First-principles data

HSE06 on r2SCAN geometries gives an In atom (bonded to 5 O; 3.35 Å from the defect) at interstitial H (charge -1; as H on metal; nearest metals Zn at 1.7 Å, Ga at 1.9 Å, Zn at 2.4 Å, Ga at 2.5 Å and In at 3.4 Å) in amorphous In-Ga-Zn-O (In:Ga:Zn = 1:2:1) (remark: such values missed their lab check, which had only other elements; a learned potential made the glass; usually not the lowest form at this charge) a quadrupole coupling C_Q of ¹¹⁵In of 226 MHz.

HSE06 on r2SCAN geometries gives an In atom (bonded to 6 O at 2.10 to 2.33 Å) in indium gallium oxide (amorphous, 2 In per 1 Ga) (defect-free, quenched sample 6) (remark: such values missed their lab check, which had only other elements; a learned potential made the glass) a quadrupole coupling C_Q of ¹¹⁵In of 151 MHz.

DFT (r2SCAN) gives an In atom (neighbours O at 2.09, 2.11, 2.13, 2.19 and 2.19 Å; nearest metal Zn at 3.38 Å; 2.41 Å from the defect) at an O vacancy (charge +2; the missing O was bonded to 4 In; nearest metals In at 2.2 Å, In at 2.4 Å, In at 2.6 Å, Ga at 2.7 Å and In at 2.8 Å) in amorphous In-Ga-Zn-O (In:Ga:Zn = 2:3:1) (remark: such values missed their lab check, which had only other elements; a learned potential made the glass) a quadrupole coupling C_Q of ¹¹⁵In of 254 MHz and a field-gradient asymmetry η of 0.67.

DFT (r2SCAN) gives an In atom (with a share of the trapped electrons; neighbours O at 2.16, 2.17, 2.25, 2.30 and 2.39 Å; nearest metal In at 2.89 Å; 4.62 Å from the defect) at interstitial H (charge -1; as a hydroxyl; nearest metals Ga at 2.5 Å, In at 2.7 Å, In at 2.9 Å, In at 2.9 Å and In at 2.9 Å) in amorphous In-Ga-Zn oxide (In:Ga:Zn = 10:1:1) (remark: such values missed their lab check, which had only other elements; a learned potential made the glass; metals trap two of the electrons, and in HSE06 such forms are almost never as stable as charge +1) a quadrupole coupling C_Q of ¹¹⁵In of 153 MHz and a field-gradient asymmetry η of 0.62.

DFT (r2SCAN) predicts that an In atom (bonded to 5 O; to 6 O without the defect; 2.67 Å from the defect) at an O vacancy (charge +2; the missing O was bonded to 3 In and 1 Zn; nearest metals Zn at 2.4 Å, In at 2.4 Å, In at 2.5 Å, In at 2.7 Å and In at 2.9 Å) in amorphous In-Ga-Zn-O (In:Ga:Zn = 1:3:6) (remark: such values missed their lab check, which had only other elements; a learned potential made the glass; includes a lasting rearrangement of the glass) has a quadrupole coupling C_Q of ¹¹⁵In of 252 MHz and a field-gradient asymmetry η of 0.62.

LAK on r2SCAN geometries gives an In atom (bonded to 5 O; 3.59 Å from the defect) at an O vacancy with one H 2.7 Å away (charge -1; as H on metal; the missing O was bonded to 1 In and 3 Zn; the metals nearest to the vacant site are Zn at 1.6 Å, Zn at 1.8 Å, In at 2.0 Å, Zn at 2.2 Å and Zn at 3.1 Å) in amorphous In-Ga-Zn oxide (In:Ga:Zn = 5:1:6) (remark: such values missed their lab check, which had only other elements; a learned potential made the glass; it may ionize in a larger cell; metals trap two of the electrons, and in HSE06 such forms are almost never as stable as charge +1) a quadrupole coupling C_Q of ¹¹⁵In of -208 MHz.

DFT (r2SCAN) gives an In atom (bonded to 5 O at 2.08 to 2.24 Å) in amorphous In-Ga-Zn-O (In:Ga:Zn = 3:2:1) (defect-free, quenched sample 6) (remark: such values missed their lab check, which had only other elements; a learned potential made the glass) a quadrupole coupling C_Q of ¹¹⁵In of -106 MHz and a field-gradient asymmetry η of 0.88.

LAK on r2SCAN geometries gives an In atom (bonded to 6 O; 3.95 Å from the defect) at an O vacancy (charge 0; the missing O was bonded to 2 In and 1 Ga; nearest metals In at 1.4 Å, Ga at 1.8 Å, In at 2.9 Å, In at 3.3 Å and Zn at 3.5 Å) in amorphous In-Ga-Zn-O (In:Ga:Zn = 3:1:1) (remark: such values missed their lab check, which had only other elements; a learned potential made the glass; includes a lasting rearrangement of the glass) a quadrupole coupling C_Q of ¹¹⁵In of 137 MHz.

HSE06 on r2SCAN geometries gives an In atom (bonded to 6 O at 2.13 to 2.26 Å) in indium zinc oxide (amorphous, 2 In per 1 Zn) (defect-free, quenched sample 3) (remark: such values missed their lab check, which had only other elements; a learned potential made the glass; the sign means little, as η is near 1) a quadrupole coupling C_Q of ¹¹⁵In of -95 MHz.

LAK on r2SCAN geometries gives an In atom (neighbours O at 2.09, 2.12, 2.17 and 2.25 Å; H at 1.79 Å; nearest metal Ga at 2.90 Å; 1.79 Å from the defect) at an O vacancy holding one H (charge -1; as H on metal; the missing O was bonded to 1 In, 2 Ga and 1 Zn; nearest metals Ga at 1.6 Å, Ga at 1.6 Å, Zn at 2.1 Å, In at 2.1 Å and In at 3.7 Å) in amorphous In-Ga-Zn oxide (In:Ga:Zn = 2:1:1) (remark: such values missed their lab check, which had only other elements; a learned potential made the glass; it may ionize in a larger cell; metals trap two of the electrons, and in HSE06 such forms are almost never as stable as charge +1) a quadrupole coupling C_Q of ¹¹⁵In of -243 MHz and a field-gradient asymmetry η of 0.86.

DFT (r2SCAN) gives an In atom (bonded to 5 O and 1 H; to 5 O without the defect; 2.31 Å from the defect) at an O vacancy with one H 2.6 Å away (charge -1; as H on metal; the missing O was bonded to 3 In; the metals nearest to the vacant site are In at 1.6 Å, In at 2.2 Å, In at 2.5 Å, In at 2.8 Å and Ga at 3.0 Å) in indium gallium oxide (amorphous, 3 In per 1 Ga) (remark: such values missed their lab check, which had only other elements; a learned potential made the glass; it may ionize in a larger cell; metals trap two of the electrons, and in HSE06 such forms are almost never as stable as charge +1) a quadrupole coupling C_Q of ¹¹⁵In of 297 MHz and a field-gradient asymmetry η of 0.75.

DFT (r2SCAN) gives an In atom (bonded to 5 O; 3.90 Å from the defect) at interstitial H (charge +1; as a hydroxyl; nearest metals In at 2.5 Å, In at 2.6 Å, In at 2.7 Å, In at 2.8 Å and In at 3.2 Å) in amorphous In-Zn oxide (In:Zn = 5:1) (remark: such values missed their lab check, which had only other elements; a learned potential made the glass) a quadrupole coupling C_Q of ¹¹⁵In of -175 MHz and a field-gradient asymmetry η of 0.17.

DFT (r2SCAN) gives an In atom (bonded to 6 O at 2.10 to 2.62 Å) in indium gallium oxide (amorphous, 1 In per 5 Ga) (defect-free, quenched sample 5) (remark: such values missed their lab check, which had only other elements; a learned potential made the glass) a quadrupole coupling C_Q of ¹¹⁵In of 224 MHz and a field-gradient asymmetry η of 0.85.

HSE06 on r2SCAN geometries predicts that an In atom (bonded to 5 O at 2.07 to 2.21 Å) in indium gallium oxide (amorphous, 1 In per 2 Ga) (defect-free, quenched sample 8) (remark: such values missed their lab check, which had only other elements; a learned potential made the glass; the sign means little, as η is near 1) has a quadrupole coupling C_Q of ¹¹⁵In of -197 MHz.

DFT (r2SCAN) predicts that an In atom (bonded to 5 O; 3.99 Å from the defect) at two interstitial H from a split H2 (charge 0; as one H on metal and a hydroxyl; the metals nearest to either H are In at 1.8 Å, In at 2.6 Å, In at 2.6 Å, In at 2.6 Å and In at 2.7 Å) in amorphous In-Ga-Zn-O (In:Ga:Zn = 4:1:1) (remark: such values missed their lab check, which had only other elements; a learned potential made the glass; the sign means little, as η is near 1) has a quadrupole coupling C_Q of ¹¹⁵In of -195 MHz and a field-gradient asymmetry η of 0.91.

LAK on r2SCAN geometries predicts that an In atom (bonded to 5 O; to 6 O without the defect; 2.56 Å from the defect) at an O vacancy holding one H (charge +1; as H on metal; the missing O was bonded to 4 In; nearest metals In at 2.3 Å, In at 2.4 Å, In at 2.5 Å, In at 2.6 Å and In at 3.5 Å) in In2O3 in the amorphous phase (remark: such values missed their lab check, which had only other elements; a learned potential made the glass) has a quadrupole coupling C_Q of ¹¹⁵In of -288 MHz.

DFT (r2SCAN) predicts that an In atom (bonded to 5 O; to 6 O without the defect; 3.19 Å from the defect) at an O vacancy holding two H (charge +2; as one H on metal and a hydroxyl; the missing O was bonded to 4 In; nearest metals In at 2.1 Å, In at 2.3 Å, In at 2.3 Å, In at 2.6 Å and Ga at 3.5 Å) in amorphous In-Ga-Zn oxide (In:Ga:Zn = 3:1:2) (remark: such values missed their lab check, which had only other elements; a learned potential made the glass) has a quadrupole coupling C_Q of ¹¹⁵In of 72 MHz and a field-gradient asymmetry η of 0.85.

DFT (r2SCAN) gives an In atom (neighbours O at 2.07, 2.09, 2.14 and 2.24 Å; H at 1.80 Å; nearest metal Zn at 2.92 Å; 1.8 Å from the defect) at interstitial H (charge -1; as H on metal; nearest metals In at 1.8 Å, In at 1.9 Å, Zn at 2.8 Å, Ga at 2.9 Å and Zn at 3.2 Å) in amorphous In-Ga-Zn-O (In:Ga:Zn = 5:1:3) (remark: such values missed their lab check, which had only other elements; a learned potential made the glass; usually not the lowest form at this charge) a quadrupole coupling C_Q of ¹¹⁵In of -187 MHz and a field-gradient asymmetry η of 0.13.

DFT (r2SCAN) predicts that an In atom (neighbours O at 2.10, 2.13, 2.15, 2.15 and 2.20 Å; nearest metal Zn at 3.24 Å; 2.14 Å from the defect) at an O vacancy (charge +2; the missing O was bonded to 2 In, 1 Ga and 1 Zn; nearest metals In at 2.1 Å, Zn at 2.3 Å, Ga at 2.5 Å, In at 2.7 Å and In at 3.4 Å) in amorphous In-Ga-Zn-O (In:Ga:Zn = 4:2:3) (remark: such values missed their lab check, which had only other elements; a learned potential made the glass) has a quadrupole coupling C_Q of ¹¹⁵In of 239 MHz and a field-gradient asymmetry η of 0.19.

LAK on r2SCAN geometries predicts that an In atom (neighbours O at 2.13, 2.16, 2.18 and 2.19 Å; H at 1.78 Å; nearest metal Zn at 3.13 Å; 1.78 Å from the defect) at interstitial H (charge -1; as H on metal; nearest metals In at 1.8 Å, Zn at 2.5 Å, Ga at 2.9 Å, In at 3.1 Å and Ga at 3.1 Å) in a-InGaZnO4 obtained at a quenching rate of 3 K ps⁻¹ (remark: such values missed their lab check, which had only other elements; a learned potential made the glass; usually not the lowest form at this charge; includes a lasting rearrangement of the glass; the sign means little, as η is near 1) has a quadrupole coupling C_Q of ¹¹⁵In of 386 MHz and a field-gradient asymmetry η of 0.94.

DFT (r2SCAN) gives an In atom (bonded to 5 O; to 6 O without the defect; 2.42 Å from the defect) at an O vacancy (charge 0; the missing O was bonded to 3 In and 1 Zn; nearest metals In at 1.9 Å, Zn at 2.3 Å, In at 2.4 Å, In at 2.5 Å and Zn at 2.8 Å) in amorphous In-Ga-Zn-O (In:Ga:Zn = 2:1:3) (remark: such values missed their lab check, which had only other elements; a learned potential made the glass; it may ionize in a larger cell) a quadrupole coupling C_Q of ¹¹⁵In of 173 MHz and a field-gradient asymmetry η of 0.62.

LAK on r2SCAN geometries predicts that an In atom (bonded to 4 O; 2.80 Å from the defect) at interstitial H (charge -1; as a hydroxyl; nearest metals Zn at 2.3 Å, Zn at 2.4 Å, Zn at 2.4 Å, In at 2.7 Å and Zn at 2.8 Å) in indium zinc oxide (amorphous, 1 In per 3 Zn) (remark: such values missed their lab check, which had only other elements; a learned potential made the glass; it may ionize in a larger cell; metals trap two of the electrons, and in HSE06 such forms are almost never as stable as charge +1; includes a lasting rearrangement of the glass; the sign means little, as η is near 1) has a quadrupole coupling C_Q of ¹¹⁵In of -159 MHz.

DFT (r2SCAN) predicts that an In atom (bonded to 5 O at 2.06 to 2.53 Å) in amorphous In-Zn oxide (In:Zn = 1:2) (defect-free, quenched sample 7) (remark: such values missed their lab check, which had only other elements; a learned potential made the glass; the sign means little, as η is near 1) has a quadrupole coupling C_Q of ¹¹⁵In of -201 MHz and a field-gradient asymmetry η of 0.99.

DFT (r2SCAN) predicts that an In atom (bonded to 6 O; 3.53 Å from the defect) at an O vacancy with one H 2.1 Å away (charge -1; as H on metal; the missing O was bonded to 2 Ga and 1 Zn; the metals nearest to the vacant site are Ga at 1.4 Å, Ga at 1.4 Å, Zn at 2.1 Å, In at 3.1 Å and Zn at 3.1 Å) in amorphous In-Ga-Zn-O (In:Ga:Zn = 1:1:2) (remark: such values missed their lab check, which had only other elements; a learned potential made the glass; metals trap two of the electrons, and in HSE06 such forms are almost never as stable as charge +1) has a quadrupole coupling C_Q of ¹¹⁵In of 186 MHz and a field-gradient asymmetry η of 0.25.